compound; symmetry; system; functional; remark; result; expt.
3R-AgAlO₂; -; -; DFT (LDA); -; heat of formation -2.33 eV per atom; -
cubic strontium titanium lead oxide (Sr₂TiPbO₆); #225; -; LAK; -; electron band mass 0.37 m_e; -
Mn6AgZnN2; P4/mmm; -; DFT (LDA); -; magnetic moment per atom 0.87 μB per atom; -
orthorhombic Cs₄Si₃Te₃; #42; -; AM05; doubtful: it includes the strain energy of another functional's geometry; heat of formation -0.34 eV per atom; -
CdZnMo2O8; P2; +1.6% biaxial strain in the (100) plane; DFT-PBEsol; doubtful; hole conductivity effective mass (directional harmonic mean) 1.855 m_e; -
clinoenstatite-type GeMgO₃; -; +2.4% [001] uniaxial strain; DFT (r2SCAN); -; electron band mass 0.37 m_e; -
GeCSi10; Cm; -; DFT (r2SCAN); -; cell volume per atom 18.6 Å³ per atom; -
aluminum nitride (AlN); -; (101̄0) in-plane biaxial strain of -1%; PW91; -; calculated direct gap Eg,dir 4.143 eV; unstrained AlN (adamantine, P63mc): band gap 6.2 eV (300 K)
hexagonal zirconium aluminum carbide (Zr₃Al₃C₅); #194; -; DFT (r2SCAN); -; cell volume per atom 12.2 Å³ per atom; -
tetragonal cesium copper oxide (CsCuO); #139; -; PBEsol+U; -; hole conductivity effective mass (directional harmonic mean) 2.266 m_e; -
rhombohedral magnesium zinc tin oxide (Mg₃ZnSn₂O₈); #166; -; DFT-PBEsol; -; "density ρ 5.267 g/cm^3; average nearest-neighbour interatomic distance 2.004 Å; a 6.090 Å; c-axis lattice parameter 14.83 Å; average of the 4 shortest interatomic distances from the Sn site 1.972 Å"; -
Na2SrSnS4; I-42m; -; PET-MAD-S 1.6 (machine-learned potential); -; heat of formation -1.37 eV per atom; -